{"formula": "defect chalcopyrite HgIn₂Se₄", "xc": "r2SCAN with spin-orbit coupling", "r2SCAN VBM valley splitting [meV]": 0.000}